Calculated properties

formula; space group; system; theory; remark; result
CrTiTaC3; #8; Mn replacing Cr (site 2 of 2), 1 in 4; DFT-LDA; doubtful: it includes the strain energy of another functional's geometry; substitution energy 0.10 eV
Ta2V3Cu; #166; -; r2SCAN meta-GGA; -; volume 14.6 Å^3/atom
LiLa2FeO6; R-3; -; LMBJ; not the ground state; largest local spin magnetic moment μ_spin 2.416 μB
YSc5InN7; #8; S replacing N (site 3 of 7), 1 in 28; HSE06 hybrid DFT; -; "computed widest DOS gap near the Fermi level EF 1.503 eV; computed occupied-unoccupied gap 0.000 eV"
SnTe5; P2/m; (100) surface, 16.4 Å film; optPBE-vdW; doubtful: it includes the strain energy of another functional's geometry; surface energy γ 0.40 J/m2
TiWCo8Al2; #156; neutral Ti on the Co site (site 2 of 4), 36-atom cell; PBEsol+DMFT; -; "highest long-lived on-site d-electron moment in the paramagnetic (PM) phase 0.501 μB; highest instantaneous on-site magnetic moment of the d electrons 1.617 μB"
Fe3AuN; Pm-3m; -; OFR2; -; total magnetic moment per atom 1.51 μ_B/atom
YRhSb; F-43m; (110) surface, 4.6 Å film; r2SCAN meta-GGA; -; surface energy γ 1.08 J/m2